r²SCAN shifted to the HSE06 gap + spin-orbit coupling run on Rb3Pb2I2Br5 [I4/mmm, tetragonal] finished: calculated excess of the optical onset over the energy gap = 0.00 eV, absorption threshold for vertical transitions at α = 10 μm⁻¹ = 2.76 eV, direct optical absorption coefficient α at λ = 589 nm = 2.5 per μm, ideal solar cell efficiency for a 0.5 μm thick absorber with direct absorption only = 29.7 %
r²SCAN+rVV10 shifted to the HSE06 gap run on Ba3TeS2 [P-3m1, trigonal] finished: calculated excess of the optical onset over the energy gap = 0.36 eV, absorption threshold for vertical transitions at α = 10 μm⁻¹ = 3.13 eV, direct optical absorption coefficient α at λ = 589 nm = 0.00 per μm, ideal solar cell efficiency for a 0.5 μm thick absorber with direct absorption only = 8.1 %